{"formula": "gaseous TaH", "case": "name: tantalum monohydride", "xc": "CCSD(T)//ωB97X-D3(BJ)", "remark": "not checked against measurements; includes a large, rough spin-orbit shift; a ground state's spin is unsure", "vertical ionization energy [eV]": 7.32, "adiabatic ionization energy [eV]": 7.32}
{"formula": "one CO molecule on free-standing graphene with a six-atom hole (one ring) whose 6 rim atoms are replaced by N", "case": "chemisorbed", "xc": "r2SCAN+rVV10", "remark": "one such state, which may not be the lowest", "distance of its centre of mass from the sheet's mid-plane [Å]": 0.52, "lateral distance of its centre of mass from the defect's centre [Å]": 0.97, "angle between the line from the molecule's O to its C and the normal that points away from the sheet [degrees]": 109, "Bader charge of the molecule [e]": 0.58, "shortest distance from the molecule's C to the sheet's N [Å]": 1.51, "O-C bond length in the molecule [Å]": 1.188}
{"formula": "a free-standing (001) film of 2 cation layers cut from tetragonal (P42/nmc) HfO2", "case": "indexed on a 3.6 × 3.6 × 5.2 Å cell, with 2 H2O taken up on each face per 25 Å² cell", "xc": "HSE06 on r2SCAN+rVV10 geometries", "remark": "not checked against measurements", "energy of the crystal that it was cut from relative to the bulk monoclinic (P21/c) phase [meV per cation]": 154.7}
{"formula": "H solute atom in the Σ9 (114)/[11̄0] symmetric tilt GB of face-centred cubic Rh", "case": "area per solute atom of 1.23 nm²", "xc": "DFT-r2SCAN", "remark": "only its sign was checked against measurements; the host has moments that may be an artifact; the fracture surfaces are metastable", "Rice-Wang change in the work of separation per solute atom (negative if embrittling) (solute left where the cleavage finds it) [eV]": -0.70, "change in the work of separation per area (solute left where the cleavage finds it) [J/m²]": -0.09}
{"formula": "gas-phase SiH₃⁺ production via e⁻ + SiH₃(SH) → SiH₃⁺ + SH + 2e⁻", "xc": "CCSD(T)//ωB97X-D3(BJ)", "remark": "not checked against measurements", "thermochemical threshold energy at 0 K [eV]": 11.79}
{"formula": "the gas-phase dissociative ionization e⁻ + SiMe3(NMe2) → SiMe3⁺ + NMe2 + 2 e⁻", "xc": "B2GP-PLYP-D3(BJ)//ωB97X-D3(BJ)", "remark": "not checked against measurements", "thermochemical threshold energy at 0 K [eV]": 10.21}
{"formula": "the reaction HBr* → Br* + H* on Si-terminated Mo3Si(110)", "xc": "RPBE//rev-vdW-DF2", "remark": "not checked against measurements", "reaction energy (each species adsorbed separately) [eV]": -0.87}
{"formula": "CH₃CHCHCCH adsorbate on Mo(321)", "xc": "RPBE//rev-vdW-DF2", "remark": "the same calculation in rev-vdW-DF2 missed its lab check", "adsorption energy (negative if bound) [eV]": -3.04, "formation energy (against CH4(g) and H2(g)) [eV]": 4.68}
{"formula": "otherwise passivated Si(001)-(2×1):H surface", "case": "reaction GeH3C4H9(g) → GeH2C4H9* + H* (dissociative adsorption) at the two atoms of one dimer (bare Si and bare Si), slab area 2.36 nm² per cell", "xc": "r2SCAN+rVV10", "length of the new Ge-Si bond in the product [Å]": 2.39, "length of the new H-Si bond in the product [Å]": 1.49}
{"formula": "SiH on Co/Si-terminated CoSi(100) with 12.8 preadsorbed Si atoms per nm²", "case": "cell cross-section 1.17 nm^2", "xc": "optB88-vdW//rev-vdW-DF2", "remark": "the same calculation in rev-vdW-DF2 missed its lab check on clean surfaces; the surface itself rearranges; the layer rearranges into a higher form than its reference, and a lower one may exist", "formation energy (against SiH4(g) and H2(g)) [eV]": 0.35, "change in adsorption energy from the clean surface (positive if weaker) [eV]": 0.65}
{"formula": "self-trapped hole center in the peroxide configuration (q = +2) in amorphous In-Ga-Zn oxide (3:2:1 cation ratio)", "case": "on atoms within a few Å of an O site at the top of the valence band, originally bonded to Ga at 1.96 Å, Zn at 1.97 Å, Zn at 2.04 Å, In at 2.32 Å, Fermi level at the conduction band minimum, against the perfect film", "xc": "DFT-r2SCAN", "remark": "a learned potential made the glass; not checked against measurements, and a related check on crystals missed; one site in one model", "formation energy (charge +2) [eV]": 2.55}
{"formula": "the reaction HCl* → Cl* + H* on Al-terminated θ-CuAl2(001)", "xc": "harmonic transition-state theory on RPBE//rev-vdW-DF2", "log10 of the forward rate constant in s⁻¹ (200 °C)": 11.0, "log10 of the forward rate constant in s⁻¹ (300 °C)": 11.2, "log10 of the forward rate constant in s⁻¹ (400 °C)": 11.3, "log10 of the backward rate constant in s⁻¹ (300 °C, per site at unit coverages)": -0.1, "log10 of the reaction probability per collision from the gas (300 °C)": -2.6}